La4Sb3 [I-43d], (411) surface by r2SCAN+rVV10 -> E_surf 1.05 J/m^2
BaIn2Te2S2 [Cccm] by r2SCAN+rVV10 -> shear elastic modulus 16 GPa, E-modulus 40 GPa
Hf2TiN [R-3m] by r2SCAN -> bulk modulus B0 150 GPa
Ce3Zr5O16 [C222] by r2SCAN -> bulk modulus B0 180 GPa